First-principles data

| Compound | Symmetry | System | Theory | Remark | Result |
|---|---|---|---|---|---|
| isolated system of one neutral strontium atom and one neutral tungsten atom | - | most stable electronic state found within the spin-unrestricted approach | scalar-relativistic r2SCAN | - | expectation value of the S² operator with the atoms 0.35 Å apart 6.00; expectation value of the S² operator with the atoms 0.4 Å apart 0.00; expectation value of the S² operator with the atoms 0.45 Å apart 0.00; expectation value of the S² operator with the atoms 0.5 Å apart 0.00; expectation value of the S² operator with the atoms 0.6 Å apart 0.00; expectation value of the S² operator with the atoms 0.7 Å apart 0.00 |
| 3C-silicon carbide | - | substitutional oxygen on the carbon site, q = +2, without phonon-carrier scattering | r2SCAN + T-matrix and Boltzmann transport | this method missed its lab check on dopants that give free carriers; the defect's scattering is probably a little low; may not be converged in the phonon mesh | phonon thermal conductivity at room temperature and a defect density of 1 × 10¹⁷ cm⁻³ 504 W/m·K; phonon heat conductivity for 1 × 10¹⁸ defects per cubic centimetre at room temperature 497 W/m·K; lattice thermal conductivity at room temperature for a defect concentration of 1 × 10¹⁹ cm⁻³ 446 W/m·K; 300 K lattice thermal conductivity at a defect density of 1E20 cm-3 294 W/m·K; κ_lat(300 K) at a defect concentration of 1×10²¹ cm⁻³ 141 W/m·K |
| adlayer of dmap on Cu(111) | - | 0.9 nm² cell, dmap: 1-dimethylamino-2-propoxide | rev-vdW-DF2 | - | Φ at 4.4 adsorbates per nm² 3.49 eV; Bader net charge per adsorbed species (mean) at 4.4/nm² -0.58 e |
| loss of neutral OH from W(OH)3⁻ to form W(OH)2⁻ in the gas phase | - | - | ωB97M-V//ωB97X-D3(BJ) | not checked against measurements | reaction energy for dissociation at 0 K 4.56 eV |
| C | Fd-3m | O on C's site, charge -2, no free-carrier scattering, 1e20 defects/cm³ | HSE06 (partly with r2SCAN force constants) + T-matrix and Boltzmann transport | the same calculation in r2SCAN missed its lab check on dopants that give free carriers; from a small supercell, whose images affect the defect strongly | defect contribution to the mean phonon scattering rate at 4 THz 0.51 ns⁻¹; defect contribution to the mean phonon scattering rate at 6 THz 3.5 ns⁻¹; defect contribution to the mean phonon scattering rate at 8 THz 120 ns⁻¹; defect contribution to the mean phonon scattering rate at 12 THz 180 ns⁻¹; defect contribution to the mean phonon scattering rate at 16 THz 150 ns⁻¹; defect contribution to the mean phonon scattering rate at 24 THz 120 ns⁻¹ |
| Cl substituting for Co at the coincidence interface of Si-terminated CoSi2(111) with Ti(0001) | - | Γ = 1/0.86 atoms/nm², 7:12 interface supercell, twisted by 10.9°, Ti lattice strained -2.2% and -2.2% | r²SCAN | this method missed its lab check; an idealized interface, with no sites tried inside the Ti; the partner has distorted; the fracture surfaces are metastable; a lower, rearranged form isn't counted; the host has moments that may be an artifact; the interface was relaxed in a higher electronic state; the conductor would break within itself first | Rice-Wang change in work of separation per solute atom, solute on the CoSi2 fracture surface (negative if embrittling) -3.45 eV; change in work of separation per unit area, solute on the CoSi2 fracture surface -0.65 J/m^2 |
| isolated system of one neutral krypton atom and one neutral mercury atom | - | classical trajectories on the repulsive branch of the lowest potential curve found, at the stated c.m. energy | scalar-relativistic r2SCAN | not checked against measurements | transport cross section at 100 eV 5.32 Å²; transport cross section at 300 eV 3.40 Å²; transport cross section at 1000 eV 1.94 Å²; transport cross section at 3000 eV 1.06 Å² |
| bare Mo(110) | - | reaction [C4H9S]* + MoCl5 → Cl* + [C4H9S]MoCl4* at a full inhibitor layer of butanethiol (bound by BuSH → C4H9S* + ½ H2; 5.9 per nm²), 1.54 nm² cell, gas at 10 Pa | transition-state theory on optB88-vdW//r2SCAN+rVV10 | not checked against measurements; each molecule is taken to wait as the bound ion; from a constrained structure, not a true saddle; the adsorbed precursor is ionized, so this holds only at about one per cell; the rate leaves out the wait in a deeper state, so may be far too fast; the top may be a constrained point on the way into the layer; with estimated vibrations | log k (base 10, k in s⁻¹) for the surface reaction from the adsorbed state at 400 °C -10.8 |
| gaseous ReH3 | - | name: rhenium trihydride | CCSD(T)//ωB97X-D3(BJ) | not checked against measurements; a ground state's spin is unsure | ionization energy (adiabatic) 7.72 eV; EA (vertical) 1.42 eV |
| O-adsorbed fcc Rh(111), 1 O atom per simulation cell | - | surface unit cell of area 100 Å² | LAK + Boltzmann transport | the same calculation in r2SCAN missed its lab check | diffuse scattering fraction 1 - p (0 for specular scattering) 0.803; excess resistivity × film thickness per surface, thick-film limit 4.15 μΩ cm nm; per-defect diffuse scattering cross section 14.8 Å²; Δ(ρt) relative to the clean surface, per defect per nm² 0.77 μΩ cm nm |
| amorphous In-Ga-Zn oxide (In:Ga:Zn = 3:1:2) | - | In atom (bonded to 5 O; to 6 O without the defect; 2.52 Å from the defect) at an O vacancy (charge 0; the missing O was bonded to 2 In and 2 Zn; nearest metals Zn at 1.7 Å, In at 2.0 Å, Zn at 2.3 Å, In at 2.5 Å and In at 3.2 Å) | r²SCAN | not checked against measurements; a learned potential made the glass; it may ionize in a larger cell; with the core hole its sign may differ | initial-state ΔBE(In 1s) vs. the In mean in the defect-free film -0.14 eV; In 1s binding energy shift in the initial-state approximation, relative to the same atom without the defect 0.15 eV |
| an isolated pair of neutral Mn and In atoms | - | lowest electronic state found, head-on collision, by centre-of-mass energy | scalar-relativistic CCSD(T) | not checked against measurements | distance of closest approach at 3000 eV 0.432 Å |
| YPdSi | Pmmn | r2SCAN structure, axes a < c < b | r2SCAN + spin-orbit coupling + Boltzmann transport with a constant relaxation time | the same calculation in r2SCAN missed its lab check on Hall coefficients for a constant mean free path; a component's sign depends on the scattering that is assumed; so anisotropic that a polycrystal's value can lie far from the mean | normal Hall coefficient at 295 K (low field along a, negative for n-type conduction) 4.25 ×10⁻¹⁰ m³/C; ordinary Hall coefficient R0 at 295 K in a weak field parallel to b (negative for electron-like carriers) 13.9 ×10⁻¹⁰ m³/C; ordinary Hall coefficient R0 in the low-field limit (T = 295 K, H ∥ c, negative for electrons) 3.64 ×10⁻¹⁰ m³/C; direction-averaged ordinary low-field Hall coefficient RH at 295 K (negative for electrons) 7.27 ×10⁻¹⁰ m³/C |
| zinc-blende gallium arsenide | #216 | gallium vacancy, charge -1, spin 1, about C3v symmetry, nucleus: Ga with 4 As at 2.46 to 2.48 Å, 2.46 Å from the atom with the most spin, mean of 6 alike | HSE | probably depends on the cell's size | Voronoi atomic spin population ρ 0.024 electrons; atomic s spin population ρs (PAW sphere) -0.001 electrons; p-orbital spin population in the atom's PAW sphere 0.014 electrons; d-orbital spin population in the atom's PAW sphere 0.007 electrons |
| reaction 9 AlH3(N(CH3)3)(g) + Co2(CO)8(g) → Co2Al9(s) + 9 N(CH3)3(g) + 8 CO(g) + 27/2 H2(g) | - | - | optB88-vdW//rev-vdW-DF2 | this method missed its lab check, putting depositions too far uphill | electronic contribution to the reaction energy 4.43 eV; Gibbs reaction energy at 200 °C, all gases at 1 bar each -8.87 eV; Gibbs reaction energy at 300 °C, all gases at 1 bar each -11.42 eV; Gibbs reaction energy at 400 °C, all gases at 1 bar each -13.98 eV |
| gas-phase dissociation Ge(CH2SiMe3)Cl3 → GeCl3 + CH2SiMe3 | - | - | r2SCAN-D4//ωB97X-D3(BJ) | not checked against measurements | BDE(0 K) 3.12 eV |
| one Ir adatom on F/Si(100)-(2×1) with F–Si–Si–F dimers | - | including reactive configurations with the surface | rev-vdW-DF2 | the same calculation in r2SCAN+rVV10 missed its lab check; an atom lies within the surface; it reacts with the surface, and a lower structure may well be missing | adatom binding energy Eb, free-atom reference (positive = bound) 6.20 eV |
| interstitial H near the interface of SiO2 on the polar faces of 4H-SiC | - | 7.0 Å into the 4H-SiC from interface 2, the C face, (000-1), of 4H-SiC against SiO2, bonded to 1 C + 1 Si at charge +1, bonded to 4 Si at charge -1, Fermi level at the VBM of 4H-SiC, against H2 molecules | HISS | one site in one model; not checked against measurements | defect formation energy E_f for q = +1 0.35 eV; defect formation energy E_f for q = 0 3.26 eV; defect formation energy E_f for q = -1 4.63 eV |
| fragmentation of gaseous Al(SiH3)2 into Al(SiH3) and SiH3⁻ upon electron capture | - | - | PBE0-D3(BJ)//ωB97X-D3(BJ) | not checked against measurements | minimum energy thermochemically required for the reaction at 0 K 0.50 eV |
| gaseous SnCp(OH) | - | name: (cyclopentadienyl)(hydroxo)tin | ωB97X-D3(BJ) | - | shortest distance from the central tin atom to a ligand carbon atom 2.414 Å; longest centre–ligand distance r_max(Sn–C) 3.069 Å; Sn–O interatomic distance 2.007 Å; Cp(centroid)–Sn–O 114 degrees |
| p(2×2) asymmetric-dimer reconstruction of clean Ge(100) | - | O atom (bonded to C, and to Ge of the surface) of intact adsorbed acetic acid, surface coverage 0.78 nm⁻² | HSE06 ΔSCF on r2SCAN+rVV10 geometries | not checked against measurements; less sure, as electrons probably drifted into a level that the hole pulls down | O 1s core-electron binding energy shift (ΔCEBE) relative to O bound to C in an isolated AcOH molecule -0.11 eV |
| HCOOH/m-HfO2(-111) (clean surface) | - | adsorbed without dissociation, 0.76/nm² | HSE06-D3//r2SCAN+rVV10 | at best metastable, as a reacted form is lower in r2SCAN+rVV10 | adsorbate binding energy Eb (more negative = stronger binding) -1.66 eV |
| decomposition of chemisorbed or physisorbed CH3N(CH3)CH2CN(CH)CH3 to surface-bound CH3N(CH2)CH2CN(CH)CH3 and H on Al/Co-terminated CoAl(110) | - | - | RPBE//rev-vdW-DF2 | - | forward activation barrier from the adsorbed reactant 0.86 eV |
| amorphous Si3N4 with 4.3 NH2 and 4.3 NH per nm² | - | surface N atom (bonded to 3 Si; 3.6 Å below the adsorbate-free surface's top heavy atom) beside intact adsorbed Sn(NMe2)4, coverage 0.86 per nm² | HSE06 ΔSCF on r2SCAN+rVV10 geometries | its lab check passed, but had no case like this; one small patch, and a learned potential made the glass; the surface is metastable, as it has a lower form; partly dissociated, with a bond stretched by over 18%; a bond of the surface opens | N 1s core-level binding energy (CLBE, from the surface's pre-adsorption vacuum level, aligned to one measured peak) 401.30 eV; XPS chemical shift of N 1s from the substrate component 0.23 eV |
| surface reaction AlH(CH3)2(ads) + TaBr5(ads) → AlH(CH3)2Br(ads) + TaBr4(ads) on Al-terminated Al3Ta(110) | - | - | RPBE//rev-vdW-DF2 | further bonds break past the saddle | activation energy Ea (reference: reactants adsorbed separately) 0.39 eV |
| aqueous conversion of [Cd(C2O4)(H2O)4] (octahedral, singlet, ligand bound by 2 carboxyl O) to [Cd(C2O4)(H2O)5] (pentagonal bipyramidal, singlet, ligand bound by 2 carboxyl O) | - | balanced by liquid water; ligand, in any protonation state: oxalate | PBE0-D3(BJ)/SMD//B3LYP-D4 with no outer waters | not checked against measurements | ΔG° at 25 °C 8.7 kJ mol⁻¹ |
| W(110) (clean surface) | - | reaction Mo(MeCp)(CO)2(NO) → O* + C8H7MoNO2* (Mo(MeCp)(CO)2(NO) = dicarbonyl(methylcyclopentadienyl)(nitrosyl)molybdenum) at a full inhibitor layer of (dimethylamino)trimethylsilane (bound by SiMe3(NMe2) → SiC5H14N* + ½ H2; 2.0 per nm²), less one molecule per cell,, 1.48 nm² surface unit cell | optB88-vdW//r2SCAN+rVV10 | not checked against measurements | reaction energy from the separated reactants to the adsorbed products -7.49 eV |
| CsCl-type RuAl(110) / 4 atomic planes of hcp Ru(0001) / CsCl-type RuAl(110) junction | - | ordered bottom → top, 5:10:5 lateral supercell, strained ≤3.2%, close-packed directions in parallel | LAK + Landauer transport | the same calculation in r2SCAN missed its lab check on sharp joins of pure metals; an idealized interface | AR 2.20 fΩ m²; 1 − T̄ (T̄ = mean electron transmission probability) 74.9 %; specific Landauer conductance (per unit area) 0.3408 ×10¹⁵ S/m² |
| electron-induced loss of a singly charged iodine cation from gas-phase SiFI leaving neutral SiF and 2 free electrons | - | - | B2GP-PLYP-D3(BJ)//ωB97X-D3(BJ) | not checked against measurements | minimum energy thermochemically required for the reaction at 0 K 13.33 eV |
| low-density a-InGaZnO4 (ρ = 4.75 g/cm³) | - | H atom (neighbours Zn at 1.64 Å (which has 3 O), In at 2.12 Å (4 O), Zn at 2.13 Å (4 O); nearest O at 2.48 and 2.61 Å) at interstitial H (charge -1; as H on metal; nearest metals Zn at 1.6 Å, In at 2.1 Å, Zn at 2.1 Å, Ga at 3.0 Å and In at 3.2 Å) | LAK on r2SCAN geometries | such values missed their lab check, which had only other elements; a learned potential made the glass; usually not the lowest form at this charge | ²H quadrupole coupling constant C_Q 0.051 MHz; η (EFG) 0.61 |
| IrAl | Pm-3m | free-standing 1.06 nm thick (110) film, 5 atomic layers, with 7.9 H atoms/nm² adsorbed in an ordered layer on the top face | RPBE on rescaled r2SCAN geometries | this method missed its lab check on elements' work functions | average work function of the top and bottom surfaces 4.93 eV |
| Si–N bond cleavage in Si(NH2)3-NHBH2 (a cluster model of SiBN) by HF in aqueous solution | - | associative attack at 1 molar etchant, with 3 more water molecules included explicitly | B3LYP-D4/C-PCM | this method missed its lab check; probably overstates the barrier, as another protonated group would leave first; ωB97M-V's Si-N barriers are far below those from measured etch rates | free-energy increase ΔG at 25 °C between the two states identified by ωB97M-V as setting the barrier 109.7 kJ mol⁻¹ |